Simulation summary

Formula & Space group & Case & Method & Net spin moment of the cell [μB] & Largest spin moment on one atom [μB] \\
\hline
Y2TaNbO7N & P1 & middle pair & DFT (r2SCAN) & 2 & 1.254 \\